At the HSE06 level, a sulfur–tin defect pair (SO–SnSi) in α-quartz O2Si (charge +3, spin 1/2, about C1 symmetry, nucleus: O with 2 Si at 1.62 Å, 2.86 Å from the atom with the most spin) shows an oxygen-17 hyperfine interaction tensor eigenvalue closest to zero of -11.5 MHz, an oxygen-17 hyperfine interaction tensor eigenvalue with the middle absolute value of -11.5 MHz, an oxygen-17 hyperfine interaction tensor eigenvalue farthest from zero of -21.2 MHz and a core correction A1c to the ¹⁷O Fermi-contact hyperfine coupling of 2.23 MHz.

According to transition-state theory on RPBE with r2SCAN+rVV10's prefactor, a single Ag adatom on Cu(110) under 3% of biaxial tension (remark: not checked against measurements; the prefactor is assumed, and may be tenfold off) has a kex per path, adatom ↔ surface atom (T = 25 °C) of 53000 s⁻¹, a kex per path, adatom ↔ surface atom (T = 100 °C) of 1.7e+06 s⁻¹, a kex per path, adatom ↔ surface atom (T = 250 °C) of 8.6e+07 s⁻¹ and a kex per path, adatom ↔ surface atom (T = 400 °C) of 7.6e+08 s⁻¹.

At the DD-PBE0 level, interstitial H in amorphous InGaZnO4 of low density (4.75 g/cm³) (168-atom sample no. 3, Fermi level at the conduction band minimum, against ½H2) (remark: a learned potential made the glass; the activation energy is too high, to judge by measurements) shows a combined formation (lowest) and long-range migration energy, E_f + Eb, in the +1 charge state of 1.12 eV.

According to DD-PBE0 on HSE06 geometries, Hf on Al's site next to interstitial H in α-Al2O3 [R-3c] (charge +1, spin 1/2, about C1 symmetry, nucleus: Al with 6 O at 1.84 to 2.01 Å, 3.49 Å from the atom with the most spin) (remark: this charge is never the stable one) has a ²⁷Al nuclear quadrupole coupling constant (NQCC) of 2.98 MHz and an integrated spin magnetization in the atom's Voronoi volume of 0.003 electrons.

At the RPBE-D3//r2SCAN+rVV10 level, acetic acid adsorbed on amorphous Si3N4 with 4.3 F and 4.3 NH per nm² (non-dissociative adsorption, θ = 0.86 nm⁻²) (remark: not checked against measurements; one small patch, and a learned potential made the glass; the surface is metastable, as it has a lower form; at best metastable, as a reacted form is lower in r2SCAN+rVV10) shows an adsorption energy, negative when adsorption is favourable of -0.70 eV.

At the r²SCAN level, Ge-substituted InAlP2 (P-4m2, 3.12% of In atoms replaced, dopant density 3.4×10²⁰ cm⁻³) (ordered alloy, periodically repeated neutral dopants, lattice constants fixed at the undoped r2SCAN values, no SOC) (remark: not checked against measurements) shows a conduction band velocity normalized to the undoped band's at the level one electron per dopant would reach (corrected for the dopant array's band folding) of 0.98, an unfolded conduction-band spectral weight at the Fermi level expected for one electron per dopant of 86 %, a Ge contribution to the conduction band at the energy reached by filling it with one electron per dopant of 4.7 % and a projected weight of the undoped conduction band on the atom to be replaced, at the level one electron per dopant would reach of 1.4 %.

According to r²SCAN, an O atom (bonded to 2 In and 1 Ga; 3.72 Å from the defect) at an O vacancy holding two H (charge +2; as one H on metal and a hydroxyl; the missing O was bonded to 3 In; nearest metals In at 2.1 Å, In at 2.1 Å, In at 2.2 Å, In at 3.0 Å and In at 3.5 Å) in amorphous In-Ga-Zn oxide (In:Ga:Zn = 4:1:1) (remark: such values missed their lab check; a learned potential made the glass; the structure isn't a minimum in HSE06) has a ¹⁷O quadrupole coupling C_Q (eQV_zz/h) of 4.86 MHz and an asymmetry parameter η of the electric field gradient tensor of 0.52.

According to HSE06 on r2SCAN geometries, an O atom (bonded to 2 In and 1 Ga; 3.01 Å from the defect) at an O vacancy holding one H (charge -1; as H on metal; the missing O was bonded to 1 In and 2 Ga; nearest metals Ga at 1.6 Å, In at 1.7 Å, Ga at 2.1 Å, Ga at 3.2 Å and Ga at 3.8 Å) in amorphous In-Ga oxide (In:Ga = 1:2) (remark: such values missed their lab check; a learned potential made the glass; metals trap two of the electrons, and in HSE06 such forms are almost never as stable as charge +1) has a ¹⁷O quadrupole coupling C_Q (eQV_zz/h) of 5.75 MHz.

At the r2SCAN molecular dynamics level, the recoil ejection of AlF from the surface of AlN(10-10) with F on all top-layer Al sites and H on all top-layer N sites, one atom per site (14.74 eV center-of-mass recoil of AlF along the outward normal, with its Al atom 1.56 Å below the highest atom and 3 Al-N bonds to the substrate, cell area 0.93 nm², T = 0 K, one trajectory) shows a surface-normal KE of AlF at 86.9 fs of 0.68 eV and a surface-normal KE of AlF at 116.44 fs of 0.68 eV.

At the r2SCAN+rVV10 level, an O atom (in C2H3O2; bonded to C, and to Ga of the surface; one of 2 alike) of the adsorbed product of the step OH* + AcOH → OAc* + H2O on hydroxylated β-Ga2O3(010) surface with 5.8 terminal and 5.8 bridging OH groups per nm² (coverage 0.73 × 10¹⁴ cm⁻²) (remark: the product may have lower forms) shows an oxygen–carbon bond length of 1.26 Å, a length of the O-Ga bond to the substrate of 2.09 Å and a z coordinate relative to the highest non-hydrogen atom of the slab without adsorbate of 0.0 Å.

According to r2SCAN+rVV10, Sr-doped antipolar o-Hf0.5Zr0.5O2 (Pbca), Sr on 3.12% of cation sites, 1.56% compensating and 1.56% uncompensated V_O as fractions of O sites (0 GPa, Zr16Hf15SrO62 quasirandom supercell, single configuration) has an average Bader charge per Sr atom of 1.60 e, an average Bader charge per Hf atom of 2.72 e, an average Bader charge per Zr atom of 2.62 e and an average Bader charge per O atom of -1.36 e.

According to r²SCAN, tetragonal Al3Nb [I4/mmm] (D022 structure, uniaxial tension along [001] at a constant hydrostatic pressure of 4 GPa, all other stress components relaxed, stress and strain measured from the hydrostatic state) (remark: past the first instability in r2SCAN) has a volumetric strain at a tensile strain of 32.5% of 26.7 %.

According to r²SCAN, a freestanding 1.75-nm-thick (100)-oriented thin film of cubic CoSi [P2_13] (32-atomic-layer slab, both surfaces Co/Si-terminated and cut 0.87 Å above the next Co/Si layer, ordered F adlayer on the top surface at 5.2 atoms/nm²) (remark: magnetic here, unlike the bulk, perhaps spuriously) has a relaxed interlayer distance between layers 1 and 2 from the top (negative because their order is reversed) of -0.276 Å, a relaxed interlayer spacing d_2,3 (layers numbered from the top) of 0.784 Å and a relaxed interlayer spacing d_3,4 (layers numbered from the top) of 0.256 Å.

According to RPBE on r2SCAN geometries, the recoil ejection of SiF from the surface of Cl-terminated Si(111) (initially one Cl per surface Si) with 5.2 Cl atoms per nm² replaced by F (SiF recoiling as a unit along the outward normal, bound to the surface by 3 Si–Si bonds, its Si initially 2.06 Å below the uppermost atom, 1.15 nm² supercell at 0 K) (remark: the same calculation in r2SCAN missed its lab check on differences between elements' cohesive energies) has an energy cost of removing a neutral SiF group with both fragment and surface held rigid of 5.22 eV.

At the HISS level, an O vacancy with added F near the interface of amorphous Al2O3 on β-Ga2O3(-201) (1.4 Å into the amorphous Al2O3 from interface 1) (remark: one site in one model; a lower structure may be missing; not checked against measurements) shows a binding energy (positive if bound) relative to a free F atom (Fermi level at the VBM of β-Ga2O3) of 2.76 eV and a binding energy (positive if bound) relative to a free F atom (Fermi level at mid-gap of β-Ga2O3) of 5.44 eV.

According to harmonic transition-state theory on RPBE//rev-vdW-DF2, the SiH2I2* → SiH2I* + I* step on Si-terminated CoSi2(111) at a 1,4-diisopropyl-1,4-diazabutadiene (iPr-dad) precoverage of 0.7 nm⁻² (1.49 nm² cell, iPr-dad: 1,4-diisopropyl-1,4-diazabutadiene) (remark: DFT didn't follow the whole path; the reactant is unbound in this method, so this means little) has a log10(k1/s⁻¹), forward step, T = 200 °C of 4.2, a log10(k1/s⁻¹), forward step, T = 300 °C of 5.6 and a log10(k1/s⁻¹), forward step, T = 400 °C of 6.6.

At the r2SCAN+rVV10 level, a vacant O site at the 180° domain wall lying in the (010) plane of the polar o-phase (Pca2₁) of HfO2 (with the tetragonal pattern reversed and the polar layers in register, which is locally Pbca, at -2% biaxial strain across the polar axis, charge 0, defect at (0.25, 0.75, 0.25) of the non-polar parent's cell, 3-fold O site, one defect per 52 Å² of wall) (remark: not checked against measurements) shows a domain-wall binding energy of the defect (positive = bound) of 0.017 eV and an absolute energy difference between the two domains of 0.000 eV.

At the rev-vdW-DF2//r2SCAN+rVV10 level, the ligand transfer Cl* + Ga(CH3)3 → CH3* + GaCl(CH3)2, which hands CH3 to a top Cu atom (originally bonded to 3 Cl) on CuCl surface with (110) orientation (periodic surface cell, 1.60 nm² in area) (remark: not checked against measurements; other bonds change too; the product has a lower form; the whole slab distorted, so it may not be the real surface) shows an energy of the separated products relative to the separated reactants of 0.74 eV and an E_des of the gaseous product of 1.11 eV.

According to harmonic transition-state theory on rev-vdW-DF2, the decomposition of chemisorbed or physisorbed CH2N to surface-bound CH2 and N on Si/Ti-terminated Ti5Si3(0001) (remark: this method missed its lab check on barriers; the program warned about an electronic state) has a log10(k1/s⁻¹), forward step, T = 200 °C of 3.5, a log10(k1/s⁻¹), forward step, T = 300 °C of 5.2 and a log10(k1/s⁻¹), forward step, T = 400 °C of 6.4.

At the r2SCAN+rVV10//rev-vdW-DF2 level, HCOOH adsorbed on the Ru(10-15) surface with 1.8 preadsorbed EtCp ligands per nm² (slab area 1.69 × 10⁻¹⁴ cm² per cell) (remark: the same calculation in rev-vdW-DF2 missed its lab check on clean surfaces; an adsorbed state may be short-lived) shows a surface binding energy of the adsorbate, Eb (negative if bound) of -1.55 eV.

According to PBEsol ΔSCF on r2SCAN geometries, a nitrogen–scandium defect pair (NO–ScHf) in ordered Hf0.5Zr0.5O2 [Pc] (polar orthorhombic phase, Hf and Zr in alternate (001) planes, charge +2, on the O site with 2 Hf at 2.04 to 2.13 Å and 1 Zr at 2.17 Å, atom: O with 1 N at 1.47 Å, 1 Sc at 2.12 Å, 1 Zr at 2.31 Å and 1 Hf at 2.64 Å, 1.5 Å from the defect) (remark: such values missed their lab check) has a ΔEB(O 1s) relative to the same site in the perfect lattice of 2.17 eV and an O 1s XPS chemical shift vs. the mean of all oxygen sites in the defect-free crystal of 1.95 eV.

At the LAK on r2SCAN geometries level, an O atom (bonded to 3 Ga; 3.10 Å from the defect) at interstitial H (charge +1; as a hydroxyl; nearest metals Ga at 2.5 Å, Ga at 2.6 Å, Ga at 3.1 Å, Ga at 3.4 Å and Ga at 3.5 Å) in Ga-Zn-O in the amorphous phase (Ga:Zn at. ratio 5:1) (remark: such values missed their lab check; a learned potential made the glass) shows a ¹⁷O quadrupole coupling C_Q (eQV_zz/h) of 6.06 MHz.

At the r²SCAN level, vacancy-mediated migration of silver in tetragonal Al3Ru2 [I4/mmm] (Al-site species + V_Al pair, chemical-potential range cut off by elemental precipitation or spontaneous vacancies, stability against other compounds not imposed) (remark: this method missed its lab check; an upper bound; diffusion in real samples may be far faster) shows an Ea for diffusion, equilibrium cv, Ru-rich of 2.90 eV and an Ea for diffusion, equilibrium cv, Al-rich of 4.18 eV.

According to harmonic transition-state theory on RPBE//rev-vdW-DF2, the dissociation of adsorbed MoO2Br2 into adsorbed MoOBr2 and O on the Mo-covered, Si-terminated Mo3Si(110) surface (17.7 Mo nm⁻²) (slab area 1.35 × 10⁻¹⁴ cm² per cell) (remark: it may split as it lands; the barrier may be too high, as the path starts above the reactants' lowest state; may be too fast, as any rise to the separated fragments isn't counted) has a log10(k1/s⁻¹), forward step, T = 200 °C of 6.1, a log10(k1/s⁻¹), forward step, T = 300 °C of 7.2 and a log10(k1/s⁻¹), forward step, T = 400 °C of 8.0.

At the optB88-vdW//rev-vdW-DF2 level, bond cleavage in CH3OH* to yield CH2OH* and H* on Ir(211) with an acetylacetonate adlayer of 1.6 ligands nm⁻² (1.82 nm² cell, acac: acetylacetonate) (remark: the same calculation in rev-vdW-DF2 missed its lab check on clean surfaces' barriers; the layer has a lower arrangement that the search missed; the layer rearranges into a higher form than its reference, and a lower one may exist; the search may have missed a lower arrangement of the layer) shows an ETS − EIS, with the adsorbed reactant as initial state of 0.71 eV and a reverse barrier height, Eb,rev, from products at infinite separation on the surface of 1.17 eV.

According to ωB97X-D3(BJ), an intermediate of the gas-phase ligand exchange Sc(Me-amd)Cp2 + AlH3 → ScHCp2 + AlH2(Me-amd) (singlet, with both the old and the new bonds; Me-amd: N,N'-dimethylacetamidinate) has a molar entropy at 298 K and 1 bar referenced to the isolated reactants of -184.2 J/(mol K), an internuclear distance R(Sc–Al) of the additional bond between the two reactant fragments of 3.17 Å, a Mayer bond index of the additional Sc–Al bond joining the two reactants of 0.23 and a Hirshfeld partial charge summed over the first reactant's atoms of 0.19 e.

At the G0W0@ωB97X-D3(BJ)//ωB97X-D3(BJ) level, gaseous W(NtBu) (name: (tert-butylimido)tungsten) (remark: not checked against measurements) shows an ionisation energy of occupied level 1, counted from the highest, degenerate levels grouped of 6.4 eV, an ionisation energy of occupied level 2, counted from the highest, degenerate levels grouped of 7.4 eV, an ionisation energy of occupied level 3, counted from the highest, degenerate levels grouped of 7.8 eV, an ionisation energy of occupied level 4, counted from the highest, degenerate levels grouped of 10.3 eV, an ionisation energy of occupied level 5, counted from the highest, degenerate levels grouped of 12.5 eV and an ionisation energy of occupied level 6, counted from the highest, degenerate levels grouped of 12.9 eV.

According to r²SCAN, In on Bi's site in Aurivillius-phase SrBi2Ta2O9 [Cmc21] has a Bader charge on In for defect charge state q = 0 of 1.98 e and a Bader charge on In for defect charge state q = -2 of 0.83 e.

At the PBE0-D3(BJ)/SMD//B3LYP-D4 with no outer waters and a literature proton hydration energy level, the reaction [In(CH2N5)(CH3N5)(OH)(H2O)3]⁺(aq) ⇌ [In(CH2N5)2(OH)(H2O)3](aq) + H⁺(aq) (ligand, in any protonation state: 5-aminotetrazolate) (remark: the same calculation in ωB97M-V/SMD missed its lab check; the method's mean absolute error on like measurements is 4.1 log units) shows a −log₁₀ Ka (T = 25 °C) of 6.2.

According to r²SCAN, crystalline InGaZnO4 (R3m) at a substitutional Ce doping level of 1.4×10²¹/cm³ (Zn-site fraction 11.1%) (crystalline, Ga and Zn in distinct layers, ordered neutral dopants, lattice constants fixed at pristine r2SCAN values, SOC neglected) (remark: not checked against measurements) has an EF − E_CBM of the pure host at equal electron concentration with a homogeneous compensating background charge of 1.344 eV.

According to r2SCAN+rVV10, the surface formed by adsorbing HBr on bare GaAs(110) at an areal density of 8.9 nm⁻² (periodic surface cell, 1.35 nm² in area) (remark: a rebuilt layer, which a real surface needn't reach) has a mean atoms-in-molecules (AIM) charge by Bader partitioning for added H with As coordination number 1 of -0.16 e and a mean H-As bond length for added hydrogen bonded to 1 As of 1.498 Å.

At the PBEsol on r2SCAN geometries level, an Ir atom inserted into amorphous Y2O3 (averaged over the lowest-energy site in each cell) (remark: not checked against measurements; a learned potential made the glass) shows a transition level ε(2+/3+) measured from the VBM of 1.04 eV, a transition level ε(+/2+) measured from the VBM of 1.48 eV and a transition level ε(-/+) measured from the VBM of 2.53 eV.